r2SCAN+rVV10 run on Ca2Cl9Rb3Sn in P-3m1, trigonal finished: valence-band separation Ev1 − Ev2 = 1.46 eV
r2SCAN with spin–orbit coupling run on FNb3O7 in Cmmm, orthorhombic finished: valence-band spin-splitting energy = 0.00 meV, valence-band spin-splitting coefficient α = 0.00 eV Å, conduction band spin-splitting energy = 0.00 meV, conduction-band spin-splitting coefficient α = 0.00 eV Å
DFT (r2SCAN) run on Fe3Ge2 in R-3m, rhombohedral finished: elastic shear modulus = 66.1 GPa, elastic modulus (E) = 168 GPa, Poisson's ratio = 0.27, crystal density = 7.53 g/cc, modulus of hydrostatic compression = 123 GPa, universal elastic anisotropy index = 1.0
DFT (r2SCAN) run on AgAl4Zn in C2/m, monoclinic finished: bare Drude plasma energy = 9.17 eV, lowest bare plasma energy over all polarisations = 8.79 eV, energy of the lowest-lying plasmon = 15.01 eV, quasi-static Q_LSPR (−ε1/ε2) at 633 nm = 1.1, solar absorptance of an opaque sample = 16 %, fraction of daylight transmitted by a 10-nm-thick film = 10 %
r2SCAN+rVV10 run on IrPSr2 in P21/m, monoclinic finished: Ir 5d orbital occupancy per atom = 8.6, occupied Ir 5d band centre relative to EF = -2.47 eV, P 3p orbital occupancy per atom = 4.3, occupied P 3p band centre relative to EF = -3.62 eV
DFT (r2SCAN) run on Au3Ge5La2 in Ibam, orthorhombic finished: N(EF) with SOC = 0.29 per eV per atom
DFT (r2SCAN) run on MnSe4Ti2 in C2/m, monoclinic finished: bulk modulus B = 62 GPa
DFT (r2SCAN) run on ScAu2Ga in P63/mmc finished: average Sc Bader charge = 1.70 e, average Au Bader charge = -1.07 e, average Ga Bader charge = 0.43 e
DFT (r2SCAN) run on FeInMn2N in P4/mmm, tetragonal finished: distance between the nearest iron and nitrogen atoms = 1.98 angstrom, distance between the nearest manganese and nitrogen atoms = 2.02 angstrom, distance between the nearest manganese and indium atoms = 2.84 angstrom
DFT (r2SCAN) run on HfPd2Sn2Zr in Pm, monoclinic finished: average volume of hafnium atoms by Bader partitioning = 15.5 Å³, average volume of zirconium atoms by Bader partitioning = 15.5 Å³, average volume of palladium atoms by Bader partitioning = 23.2 Å³, average volume of tin atoms by Bader partitioning = 25.0 Å³
DFT (r2SCAN) run on Ca2Cu5Zn4 in Fmmm finished: DOS at EF = 0.41 per eV per atom
DFT (r2SCAN) run on MgNNi in P4/mmm, tetragonal (remark: metallic, and in good metals electrons carry most of the heat) finished: B/G = 1.74, longitudinal sound velocity = 7.27 km/s, shear-wave speed cs = 4.15 km/s, vm = 4.61 km/s, Debye temperature = 608 K, κ_min = 1.7 W/(m K)
hybrid DFT (HSE06) run on K2TiI2Cl4 in I4/mmm finished: computed VBM–CBM gap = 2.47 eV
hybrid DFT (HSE06) run on CsPb2TiCl8 in P-1 finished: computed smallest valence-to-conduction band separation at the same k-point = 2.69 eV, computed Eg (with SOC) = 2.54 eV
DFT (r2SCAN) run on IrNi6Zn2 in C2/m, monoclinic finished: DOS at EF = 0.88 per eV per atom
r2SCAN+rVV10 run on NbSeCl3 in P2/c finished: electron effective mass at 2° from the normal to the ab plane = 0.95 m_e, effective mass mn* for electrons 2° away from the a axis = 3.4 m_e, conduction-band effective mass along b = 5.1 m_e